Calculated properties

PBE0@PBE run on indium monotelluride, freestanding sheet, with the lattice vectors of InSe finished: ionization potential = 5.76 eV
DFT (PBE) run on Sn2GeSe6, freestanding sheet finished: ionization potential = 6.13 eV
DFT (PBE) run on WSeTe, sheet (remark: doubtful) finished: ionization potential = 4.58 eV
PW91 run on TiSn2S6, sheet finished: ionization potential = 6.35 eV
DFT (PBE) run on MoS2, sheet finished: ionization potential = 5.92 eV
r2SCAN meta-GGA run on InGa5Te6, sheet finished: ionization potential = 5.26 eV
DFT (PBE) run on indium monosulfide, freestanding sheet, with the lattice vectors of InSe finished: ionization potential = 5.69 eV
HSE06@PBE run on zinc chloride, freestanding sheet, both in-plane lattice constants changed by +2% finished: ionization potential = 9.03 eV
DFT (PBEsol) run on Sb2SeTe2, sheet, +2.4% biaxial strain in its plane (remark: doubtful) finished: ionization potential = 5.09 eV
HSE06 hybrid DFT run on zirconium disulfide, freestanding sheet, +2% uniaxial strain along the shortest lattice vector finished: ionization potential = 7.05 eV
DFT (PBEsol) run on WCrO6, freestanding sheet, both in-plane lattice constants changed by +3% (remark: doubtful) finished: ionization potential = 9.03 eV
DFT-LDA run on Ge2PBr, freestanding sheet, both in-plane lattice constants changed by -1% finished: ionization potential = 5.61 eV